[optB86b-vdW] bilayer of SnSSe (Se-Sn-S from the bottom) on SnSSe (S-Sn-Se from the bottom) sliding from AbC AcB to AbC BaC stacking, sites labeled bottom to top, uppercase for anions and lowercase for cations (remark: not checked against measurements): lattice constant a (taken from the isolated layer and kept fixed) = 3.751 Å, electrostatic potential step change (top − bottom, in vacuum) = -24.0 mV, switchable 2D polarisation (half the magnitude of the change in vertical dipole per unit area) = 0.106 pC/m, 2D elastic tensor component C11 of one layer = 67.7 N/m, 2D elastic tensor component C12 of one layer = 16.4 N/m
[r²SCAN+rVV10] a bilayer of H-WSeTe (Se-W-Te from the bottom) on H-WSeTe (Te-W-Se from the bottom) sliding from AbA BcB to AbA CaC stacking, sites lettered from the bottom, anions in capitals (remark: not checked against measurements): lattice constant a (taken from the isolated layer and kept fixed) = 3.419 Å, magnitude of the electrostatic potential step across a lone H-WSeTe layer on this lattice = 0.748 V, electrostatic potential step change (top − bottom, in vacuum) = 129.7 mV, switchable 2D polarisation (half the magnitude of the change in vertical dipole per unit area) = 0.574 pC/m, interlayer binding energy per unit area = 21.74 meV Å⁻², barrier height along the sliding path = 17.41 meV per unit cell
[rev-vdW-DF2] bilayer of PtSSe (S-Pt-Se from the bottom) sliding from AbC AcB to AbC BaC stacking, sites labeled bottom to top, uppercase for anions and lowercase for cations (remark: not checked against measurements): lattice constant a (taken from the isolated layer and kept fixed) = 3.628 Å, electrostatic potential step change (top − bottom, in vacuum) = -188.5 mV, switchable 2D polarisation (half the magnitude of the change in vertical dipole per unit area) = 0.834 pC/m
[rev-vdW-DF2] antiparallel bilayer of CdI2-type ZnBr2 on SnSe2 sliding from AbC AcB to AbC BaC stacking, registry given bottom first, anions in caps, strained to a shared lattice constant a (remark: not checked against measurements): unit-cell parameter = 3.799 Å, electrostatic potential step change (top − bottom, in vacuum) = -28.6 mV, switchable 2D polarisation (half the magnitude of the change in vertical dipole per unit area) = 0.127 pC/m